Within r2SCAN+D3(BJ), triclinic CuAgAl<sub>2</sub>C<sub>2</sub>O<sub>2</sub>Cl<sub>8</sub> [P1, #1] is found to have a cell volume per atom of 23.6 Å³/atom. CsRb2Au3Bi2 [R-3m] was studied in LAK, where its cell volume per atom equals 38.2 Å³/atom.